Calculated properties

formula  case  functional  remark  quadrupole coupling constant eQV_zz/h for titanium-47 [MHz]
rutile titanium dioxide  Ta_Ti, charge 0, spin 1/2, about C2v symmetry, nucleus: Ti with 6 O at 1.86 to 2.03 Å, 2.86 Å from the atom with the most spin, the higher in isotropic coupling's size of 2 such  DD-PBE0 on HSE06 geometries  not checked against measurements; the defect's images may have set the spin's place  22.4